[r²SCAN] amorphous InGaZnO4 of low density (5.53 g/cm³), Zn atom (bonded to 4 O; to 5 O without the defect; 2.64 Å from the defect) at an O vacancy (charge 0; the missing O was bonded to 1 In, 1 Ga and 2 Zn; nearest metals Ga at 1.6 Å, Zn at 1.8 Å, In at 2.2 Å, Zn at 2.6 Å and Ga at 3.5 Å) (remark: not checked against measurements; a learned potential made the glass; with the core hole its sign may differ): initial-state Zn 1s core-level binding energy shift relative to the Zn average in the defect-free film = 0.11 eV, Zn 1s binding energy shift without final-state effects, relative to the same atom in the absence of the defect = 0.22 eV